Relaxed structures from a DFT study of Al(CH3CH(CH2)CH3)2I adsorbed on Al-terminated D023-ZrAl3(110)

They can include metastable forms and reference structures, such as a clean host or a free molecule. Learned potentials proposed many of the starting structures, and made any amorphous part.

A slab (Al111C8H18IZr30), relaxed in rev-vdW-DF2 with the first 80 atoms held:
168
Lattice="16.5987 0 0 -7.5872 14.7631 0 0 0 27.5" pbc="T T F"
Al 8.299 0 6
Al 15.389 0.738 6
Al 5.881 1.476 6
Al 12.971 2.215 6
Al 3.462 2.953 6
Al 10.552 3.691 6
Al 1.044 4.429 6
Al 8.134 5.167 6
Al -1.375 5.905 6
Al 5.715 6.643 6
Al -3.794 7.382 6
Al 3.296 8.12 6
Al 10.386 8.858 6
Al 0.878 9.596 6
Al 7.968 10.334 6
Al -1.541 11.072 6
Al 5.549 11.81 6
Al -3.959 12.549 6
Al 3.131 13.287 6
Al -6.378 14.025 6
Al 3.546 0.37 7.417
Zr 10.692 1.2 7.417
Zr 1.07 1.753 7.417
Al 8.216 2.583 7.417
Al -1.292 3.323 7.417
Zr 5.854 4.153 7.417
Zr 12.831 4.705 7.417
Al 3.379 5.535 7.417
Al 10.47 6.275 7.417
Zr 1.017 7.105 7.417
Zr 7.994 7.658 7.417
Al -1.458 8.488 7.417
Al 5.633 9.228 7.417
Zr -3.82 10.058 7.417
Zr 3.157 10.611 7.417
Al 10.303 11.441 7.417
Al 0.796 12.181 7.417
Zr 7.942 13.011 7.417
Zr -1.68 13.563 7.417
Al 5.466 14.393 7.417
Al 8.299 0 8.834
Al 15.389 0.738 8.834
Al 5.881 1.476 8.834
Al 12.971 2.215 8.834
Al 3.462 2.953 8.834
Al 10.552 3.691 8.834
Al 1.044 4.429 8.834
Al 8.134 5.167 8.834
Al -1.375 5.905 8.834
Al 5.715 6.643 8.834
Al -3.794 7.382 8.834
Al 3.296 8.12 8.834
Al 10.386 8.858 8.834
Al 0.878 9.596 8.834
Al 7.968 10.334 8.834
Al -1.541 11.072 8.834
Al 5.549 11.81 8.834
Al -3.959 12.549 8.834
Al 3.131 13.287 8.834
Al -6.378 14.025 8.834
Zr 3.488 0.276 10.25
Al 10.634 1.106 10.25
Al 1.127 1.846 10.25
Zr 8.273 2.676 10.25
Zr -1.349 3.229 10.25
Al 5.797 4.059 10.25
Al 12.889 4.799 10.25
Zr 3.436 5.629 10.25
Zr 10.413 6.182 10.25
Al 0.96 7.012 10.25
Al 8.051 7.752 10.25
Zr -1.401 8.582 10.25
Zr 5.576 9.134 10.25
Al -3.877 9.964 10.25
Al 3.214 10.704 10.25
Zr 10.36 11.534 10.25
Zr 0.738 12.087 10.25
Al 7.885 12.917 10.25
Al -1.623 13.657 10.25
Zr 5.523 14.487 10.25
Al 8.297 0.007 11.577
Al 5.876 1.483 11.579
Al 3.469 2.94 11.609
Al 1.052 4.424 11.565
Al -1.377 5.908 11.578
Al -3.795 7.384 11.583
Al 10.39 8.858 11.583
Al 7.97 10.332 11.584
Al 5.554 11.808 11.583
Al 3.132 13.286 11.582
Al 15.372 0.742 11.717
Al 12.992 2.202 11.72
Al 10.543 3.701 11.714
Al 8.139 5.157 11.704
Al 5.686 6.656 11.749
Al 3.287 8.123 11.674
Al 0.852 9.614 11.72
Al -1.529 11.064 11.718
Al -3.977 12.561 11.724
Al -6.361 14.015 11.721
Zr 10.697 1.181 13.047
Zr 1.065 1.768 13.038
Zr 12.846 4.715 13.046
Zr 0.995 7.094 13.033
Zr 8.006 7.648 13.044
Zr 3.164 10.624 13.046
Zr 5.859 4.134 13.115
Zr -3.83 10.052 13.053
Zr 7.939 12.992 13.056
Zr -1.671 13.578 13.053
Al 8.303 2.658 13.342
Al 10.459 6.218 13.347
Al 3.509 0.339 13.396
Al -1.349 3.239 13.412
Al 3.438 5.634 13.426
Al -1.418 8.568 13.403
Al 5.573 9.105 13.39
Al 10.35 11.52 13.415
Al 0.746 12.097 13.413
Al 5.518 14.462 13.412
Al 5.921 1.436 14.213
Al 1.015 4.439 14.2
Al -1.383 5.91 14.228
Al -3.79 7.384 14.238
Al 10.376 8.853 14.234
Al 7.957 10.31 14.236
Al 5.555 11.799 14.232
Al 3.134 13.28 14.234
Al 0.733 14.75 14.227
Al 3.382 2.975 14.359
Al 10.562 3.704 14.532
Al 8.218 5.192 14.493
Al 3.236 8.147 14.465
Al 15.386 0.742 14.553
Al 12.98 2.202 14.557
Al 0.853 9.602 14.551
Al -1.538 11.07 14.553
Al -3.97 12.571 14.557
Al -6.352 14.036 14.553
Al 5.784 6.642 14.853
Al 5.963 3.773 15.888
H 8.522 2.292 16.475
H 3.109 6.55 16.682
C 5.876 7.2 16.81
H 5.826 8.308 16.773
I 3.551 2.939 17.115
H 6.92 6.971 17.097
H 6.501 1.007 17.274
H 7.812 4.62 17.416
C 8.125 2.468 17.497
C 7.198 3.698 17.459
H 3.345 8.136 17.489
C 3.465 7.043 17.604
H 8.018 0.323 17.901
C 7.367 1.211 17.926
C 4.922 6.693 17.899
H 4.991 5.59 17.95
H 9.916 3.58 18.075
H 10.005 1.833 18.421
C 9.333 2.707 18.409
H 6.622 3.766 18.4
H 2.792 6.722 18.416
H 6.984 1.322 18.954
C 5.333 7.237 19.274
H 5.267 8.337 19.287
H 9.005 2.898 19.444
H 6.37 6.959 19.515
H 4.679 6.848 20.071

A slab (Al111C8H18IZr30), relaxed in rev-vdW-DF2 with the first 80 atoms held:
168
Lattice="16.5987 0 0 -7.5872 14.7631 0 0 0 27.5" pbc="T T F"
Al 8.299 0 6
Al 15.389 0.738 6
Al 5.881 1.476 6
Al 12.971 2.215 6
Al 3.462 2.953 6
Al 10.552 3.691 6
Al 1.044 4.429 6
Al 8.134 5.167 6
Al -1.375 5.905 6
Al 5.715 6.643 6
Al -3.794 7.382 6
Al 3.296 8.12 6
Al 10.386 8.858 6
Al 0.878 9.596 6
Al 7.968 10.334 6
Al -1.541 11.072 6
Al 5.549 11.81 6
Al -3.959 12.549 6
Al 3.131 13.287 6
Al -6.378 14.025 6
Al 3.546 0.37 7.417
Zr 10.692 1.2 7.417
Zr 1.07 1.753 7.417
Al 8.216 2.583 7.417
Al -1.292 3.323 7.417
Zr 5.854 4.153 7.417
Zr 12.831 4.705 7.417
Al 3.379 5.535 7.417
Al 10.47 6.275 7.417
Zr 1.017 7.105 7.417
Zr 7.994 7.658 7.417
Al -1.458 8.488 7.417
Al 5.633 9.228 7.417
Zr -3.82 10.058 7.417
Zr 3.157 10.611 7.417
Al 10.303 11.441 7.417
Al 0.796 12.181 7.417
Zr 7.942 13.011 7.417
Zr -1.68 13.563 7.417
Al 5.466 14.393 7.417
Al 8.299 0 8.834
Al 15.389 0.738 8.834
Al 5.881 1.476 8.834
Al 12.971 2.215 8.834
Al 3.462 2.953 8.834
Al 10.552 3.691 8.834
Al 1.044 4.429 8.834
Al 8.134 5.167 8.834
Al -1.375 5.905 8.834
Al 5.715 6.643 8.834
Al -3.794 7.382 8.834
Al 3.296 8.12 8.834
Al 10.386 8.858 8.834
Al 0.878 9.596 8.834
Al 7.968 10.334 8.834
Al -1.541 11.072 8.834
Al 5.549 11.81 8.834
Al -3.959 12.549 8.834
Al 3.131 13.287 8.834
Al -6.378 14.025 8.834
Zr 3.488 0.276 10.25
Al 10.634 1.106 10.25
Al 1.127 1.846 10.25
Zr 8.273 2.676 10.25
Zr -1.349 3.229 10.25
Al 5.797 4.059 10.25
Al 12.889 4.799 10.25
Zr 3.436 5.629 10.25
Zr 10.413 6.182 10.25
Al 0.96 7.012 10.25
Al 8.051 7.752 10.25
Zr -1.401 8.582 10.25
Zr 5.576 9.134 10.25
Al -3.877 9.964 10.25
Al 3.214 10.704 10.25
Zr 10.36 11.534 10.25
Zr 0.738 12.087 10.25
Al 7.885 12.917 10.25
Al -1.623 13.657 10.25
Zr 5.523 14.487 10.25
Al 8.297 0.006 11.585
Al 5.878 1.478 11.569
Al 3.464 2.953 11.606
Al 1.049 4.426 11.559
Al -1.378 5.907 11.579
Al 12.801 7.383 11.584
Al 10.388 8.857 11.584
Al 7.971 10.331 11.585
Al 5.55 11.812 11.583
Al 3.131 13.287 11.582
Al 15.376 0.746 11.718
Al 12.991 2.202 11.72
Al 10.541 3.699 11.715
Al 8.143 5.159 11.701
Al 5.696 6.649 11.715
Al 3.296 8.119 11.691
Al 0.854 9.612 11.719
Al -1.528 11.066 11.72
Al -3.976 12.561 11.724
Al -6.36 14.018 11.723
Zr 10.695 1.182 13.048
Zr 1.075 1.772 13.044
Zr 12.843 4.716 13.048
Zr 0.997 7.096 13.035
Zr 3.162 10.621 13.05
Zr 5.855 4.144 13.077
Zr 7.992 7.651 13.06
Zr -3.829 10.051 13.053
Zr 7.938 12.995 13.053
Zr -1.672 13.578 13.055
Al 3.511 0.329 13.426
Al 8.285 2.657 13.359
Al -1.347 3.238 13.415
Al 3.414 5.602 13.376
Al 10.451 6.218 13.359
Al -1.417 8.569 13.405
Al 10.352 11.523 13.413
Al 0.747 12.101 13.414
Al 5.52 14.467 13.412
Al 5.572 9.124 13.451
Al 8.31 -0.001 14.237
Al 5.917 1.48 14.209
Al 1.019 4.437 14.199
Al -1.381 5.911 14.229
Al -3.793 7.385 14.238
Al 10.377 8.857 14.236
Al 7.965 10.327 14.238
Al 5.551 11.806 14.232
Al 3.133 13.282 14.232
Al 3.448 2.976 14.355
Al 10.554 3.697 14.534
Al 8.205 5.179 14.479
Al 3.261 8.114 14.484
Al 15.392 0.744 14.553
Al 12.979 2.205 14.554
Al 0.859 9.6 14.552
Al -1.535 11.069 14.554
Al -3.97 12.565 14.557
Al -6.358 14.036 14.555
Al 5.7 6.624 14.694
Al 5.809 4.353 16.047
H 7.781 2.811 16.645
H 6.217 7.432 16.601
C 5.911 6.409 16.932
H 3.1 6.719 16.959
I 3.309 3.465 17.087
C 6.916 3.174 17.235
H 6.887 6.051 17.315
H 3.861 8.315 17.283
H 6.262 2.29 17.369
C 3.651 7.314 17.706
H 8.7 5.236 17.767
H 9.53 3.713 18.125
C 4.951 6.629 18.121
C 8.746 4.401 18.485
H 4.687 5.644 18.546
C 7.415 3.654 18.611
H 2.983 7.459 18.569
H 5.927 8.439 18.849
H 6.67 4.345 19.055
H 8.288 1.744 19.179
C 5.656 7.436 19.219
H 9.074 4.809 19.454
H 6.581 6.938 19.549
C 7.57 2.477 19.581
H 6.61 1.96 19.732
H 5.005 7.564 20.097
H 7.938 2.809 20.565

A slab (Al111C8H18IZr30), relaxed in rev-vdW-DF2 with the first 80 atoms held:
168
Lattice="16.5987 0 0 -7.5872 14.7631 0 0 0 27.5" pbc="T T F"
Al 8.299 0 6
Al 15.389 0.738 6
Al 5.881 1.476 6
Al 12.971 2.215 6
Al 3.462 2.953 6
Al 10.552 3.691 6
Al 1.044 4.429 6
Al 8.134 5.167 6
Al -1.375 5.905 6
Al 5.715 6.643 6
Al -3.794 7.382 6
Al 3.296 8.12 6
Al 10.386 8.858 6
Al 0.878 9.596 6
Al 7.968 10.334 6
Al -1.541 11.072 6
Al 5.549 11.81 6
Al -3.959 12.549 6
Al 3.131 13.287 6
Al -6.378 14.025 6
Al 3.546 0.37 7.417
Zr 10.692 1.2 7.417
Zr 1.07 1.753 7.417
Al 8.216 2.583 7.417
Al -1.292 3.323 7.417
Zr 5.854 4.153 7.417
Zr 12.831 4.705 7.417
Al 3.379 5.535 7.417
Al 10.47 6.275 7.417
Zr 1.017 7.105 7.417
Zr 7.994 7.658 7.417
Al -1.458 8.488 7.417
Al 5.633 9.228 7.417
Zr -3.82 10.058 7.417
Zr 3.157 10.611 7.417
Al 10.303 11.441 7.417
Al 0.796 12.181 7.417
Zr 7.942 13.011 7.417
Zr -1.68 13.563 7.417
Al 5.466 14.393 7.417
Al 8.299 0 8.834
Al 15.389 0.738 8.834
Al 5.881 1.476 8.834
Al 12.971 2.215 8.834
Al 3.462 2.953 8.834
Al 10.552 3.691 8.834
Al 1.044 4.429 8.834
Al 8.134 5.167 8.834
Al -1.375 5.905 8.834
Al 5.715 6.643 8.834
Al -3.794 7.382 8.834
Al 3.296 8.12 8.834
Al 10.386 8.858 8.834
Al 0.878 9.596 8.834
Al 7.968 10.334 8.834
Al -1.541 11.072 8.834
Al 5.549 11.81 8.834
Al -3.959 12.549 8.834
Al 3.131 13.287 8.834
Al -6.378 14.025 8.834
Zr 3.488 0.276 10.25
Al 10.634 1.106 10.25
Al 1.127 1.846 10.25
Zr 8.273 2.676 10.25
Zr -1.349 3.229 10.25
Al 5.797 4.059 10.25
Al 12.889 4.799 10.25
Zr 3.436 5.629 10.25
Zr 10.413 6.182 10.25
Al 0.96 7.012 10.25
Al 8.051 7.752 10.25
Zr -1.401 8.582 10.25
Zr 5.576 9.134 10.25
Al -3.877 9.964 10.25
Al 3.214 10.704 10.25
Zr 10.36 11.534 10.25
Zr 0.738 12.087 10.25
Al 7.885 12.917 10.25
Al -1.623 13.657 10.25
Zr 5.523 14.487 10.25
Al 5.882 1.474 11.583
Al 3.462 2.955 11.578
Al 1.031 4.433 11.552
Al -3.789 7.375 11.576
Al 10.387 8.853 11.582
Al 7.964 10.335 11.582
Al 5.546 11.817 11.586
Al 3.13 13.288 11.585
Al 0.709 14.76 11.582
Al 15.382 0.747 11.689
Al 12.989 2.209 11.699
Al 10.538 3.7 11.7
Al 8.139 5.161 11.709
Al -1.379 5.907 11.655
Al 5.694 6.657 11.719
Al 3.313 8.113 11.72
Al 0.864 9.599 11.716
Al -1.523 11.059 11.723
Al -3.972 12.556 11.719
Al -6.358 14.012 11.725
Zr 1.085 1.761 13.045
Zr 5.841 4.141 13.044
Zr 7.989 7.677 13.048
Zr 7.934 13.005 13.05
Zr -1.669 13.569 13.05
Zr 10.684 1.206 13.056
Zr 12.827 4.732 13.075
Zr 1.012 7.078 13.051
Zr -3.827 10.045 13.053
Zr 3.164 10.63 13.053
Al -1.323 3.261 13.316
Al 3.504 0.285 13.402
Al 8.228 2.641 13.364
Al 3.444 5.624 13.404
Al 10.388 6.205 13.355
Al -1.424 8.511 13.428
Al 5.581 9.159 13.413
Al 10.353 11.521 13.406
Al 0.754 12.111 13.397
Al 5.535 14.503 13.351
Al 8.304 0.002 14.236
Al 5.876 1.469 14.237
Al 3.475 2.937 14.225
Al 1.108 4.415 14.169
Al 12.756 7.432 14.207
Al 10.366 8.87 14.237
Al 7.965 10.349 14.229
Al 5.549 11.827 14.238
Al 3.142 13.301 14.24
Al 10.471 3.679 14.504
Al 8.115 5.16 14.518
Al -1.297 5.884 14.511
Al 3.296 8.115 14.549
Al 0.865 9.603 14.529
Al 15.48 0.7 14.569
Al 12.848 2.286 14.6
Al 5.703 6.656 14.554
Al -1.524 11.055 14.551
Al -3.959 12.55 14.551
Al -6.348 14.009 14.56
Al 13.08 5.106 15.827
H -0.393 4.915 16.473
H -0.439 8.02 16.546
C -1.393 5.368 16.636
H 10.146 5.347 16.695
I 14.116 1.459 16.923
H -1.905 4.461 17.047
H 11.053 3.061 17.289
H 0.787 6.972 17.293
C 12.131 5.616 17.512
H 12.188 6.722 17.536
C -0.194 7.45 17.456
C 10.663 5.191 17.667
C -1.269 6.41 17.766
H -2.226 6.95 17.868
C 10.55 3.71 18.028
H 9.499 3.387 18.092
H -0.091 8.166 18.286
H 12.705 5.272 18.393
H 9.96 7.119 18.414
C 9.929 6.056 18.697
H 8.873 5.758 18.79
H 11.027 3.516 19.004
H -0.01 5.182 19.049
C -0.973 5.716 19.101
H -1.749 4.979 19.356
H 10.399 5.957 19.689
H -0.912 6.445 19.923

A slab (Al111C8H18IZr30), relaxed in rev-vdW-DF2 with the first 80 atoms held:
168
Lattice="16.5987 0 0 -7.5872 14.7631 0 0 0 27.5" pbc="T T F"
Al 8.299 0 6
Al 15.389 0.738 6
Al 5.881 1.476 6
Al 12.971 2.215 6
Al 3.462 2.953 6
Al 10.552 3.691 6
Al 1.044 4.429 6
Al 8.134 5.167 6
Al -1.375 5.905 6
Al 5.715 6.643 6
Al -3.794 7.382 6
Al 3.296 8.12 6
Al 10.386 8.858 6
Al 0.878 9.596 6
Al 7.968 10.334 6
Al -1.541 11.072 6
Al 5.549 11.81 6
Al -3.959 12.549 6
Al 3.131 13.287 6
Al -6.378 14.025 6
Al 3.546 0.37 7.417
Zr 10.692 1.2 7.417
Zr 1.07 1.753 7.417
Al 8.216 2.583 7.417
Al -1.292 3.323 7.417
Zr 5.854 4.153 7.417
Zr 12.831 4.705 7.417
Al 3.379 5.535 7.417
Al 10.47 6.275 7.417
Zr 1.017 7.105 7.417
Zr 7.994 7.658 7.417
Al -1.458 8.488 7.417
Al 5.633 9.228 7.417
Zr -3.82 10.058 7.417
Zr 3.157 10.611 7.417
Al 10.303 11.441 7.417
Al 0.796 12.181 7.417
Zr 7.942 13.011 7.417
Zr -1.68 13.563 7.417
Al 5.466 14.393 7.417
Al 8.299 0 8.834
Al 15.389 0.738 8.834
Al 5.881 1.476 8.834
Al 12.971 2.215 8.834
Al 3.462 2.953 8.834
Al 10.552 3.691 8.834
Al 1.044 4.429 8.834
Al 8.134 5.167 8.834
Al -1.375 5.905 8.834
Al 5.715 6.643 8.834
Al -3.794 7.382 8.834
Al 3.296 8.12 8.834
Al 10.386 8.858 8.834
Al 0.878 9.596 8.834
Al 7.968 10.334 8.834
Al -1.541 11.072 8.834
Al 5.549 11.81 8.834
Al -3.959 12.549 8.834
Al 3.131 13.287 8.834
Al -6.378 14.025 8.834
Zr 3.488 0.276 10.25
Al 10.634 1.106 10.25
Al 1.127 1.846 10.25
Zr 8.273 2.676 10.25
Zr -1.349 3.229 10.25
Al 5.797 4.059 10.25
Al 12.889 4.799 10.25
Zr 3.436 5.629 10.25
Zr 10.413 6.182 10.25
Al 0.96 7.012 10.25
Al 8.051 7.752 10.25
Zr -1.401 8.582 10.25
Zr 5.576 9.134 10.25
Al -3.877 9.964 10.25
Al 3.214 10.704 10.25
Zr 10.36 11.534 10.25
Zr 0.738 12.087 10.25
Al 7.885 12.917 10.25
Al -1.623 13.657 10.25
Zr 5.523 14.487 10.25
Al 1.047 4.429 11.548
Al 8.295 0.014 11.561
Al 5.875 1.479 11.59
Al -1.379 5.908 11.581
Al 12.8 7.384 11.582
Al 10.387 8.86 11.58
Al 7.966 10.338 11.582
Al 5.551 11.811 11.583
Al 3.132 13.288 11.582
Al 15.37 0.744 11.712
Al 12.987 2.207 11.717
Al 3.463 2.945 11.688
Al 10.537 3.701 11.719
Al 8.15 5.148 11.727
Al 5.703 6.64 11.701
Al 3.316 8.107 11.721
Al 0.861 9.606 11.717
Al -1.526 11.064 11.716
Al -3.974 12.567 11.722
Al -6.362 14.019 11.716
Zr 10.695 1.187 13.044
Zr 1.054 1.772 13.028
Zr 1.006 7.102 13.044
Zr 7.996 7.66 13.049
Zr 3.165 10.618 13.048
Zr -1.66 13.577 13.042
Zr 5.841 4.12 13.094
Zr 12.828 4.717 13.052
Zr -3.829 10.057 13.05
Zr 7.942 13.003 13.052
Al 8.261 2.618 13.315
Al 3.542 0.381 13.36
Al -1.364 3.239 13.415
Al 3.395 5.561 13.425
Al 10.428 6.2 13.39
Al -1.415 8.575 13.409
Al 5.592 9.177 13.372
Al 10.363 11.539 13.421
Al 0.75 12.087 13.416
Al 5.52 14.47 13.408
Al 0.986 4.446 14.174
Al -1.389 5.916 14.226
Al -3.796 7.387 14.233
Al 10.386 8.862 14.232
Al 7.977 10.337 14.235
Al 5.555 11.814 14.236
Al 3.144 13.28 14.23
Al 0.75 14.731 14.21
Al 5.964 1.434 14.336
Al 15.387 0.745 14.547
Al 5.722 6.699 14.508
Al 3.308 8.107 14.541
Al -6.331 14.059 14.544
Al 12.97 2.209 14.557
Al 3.356 2.922 14.606
Al 10.517 3.69 14.556
Al 8.153 5.164 14.558
Al 0.869 9.599 14.553
Al -1.537 11.08 14.553
Al -3.954 12.599 14.554
Al 5.783 3.955 15.897
H 0.96 2.37 16.363
H 3.328 1.324 16.541
C 3.111 2.41 16.582
H 1.681 4.784 16.702
H 6.2 6.892 16.823
I 6.757 1.642 17.086
C 1.699 2.631 17.149
H 3.837 2.819 17.305
H 4.198 5.363 17.26
C 1.472 4.091 17.541
C 5.239 5.056 17.477
H 8.022 5.314 17.481
C 6.087 6.302 17.769
H 0.436 4.267 17.87
H 1.531 0.649 18.049
C 7.497 5.936 18.228
C 1.432 1.706 18.341
H 2.148 4.383 18.362
H 5.195 4.424 18.383
H 8.111 6.831 18.407
H 4.409 7.549 18.394
H 0.417 1.856 18.745
C 5.397 7.236 18.766
H 5.996 8.142 18.951
H 2.154 1.898 19.152
H 7.456 5.351 19.163
H 5.247 6.723 19.73
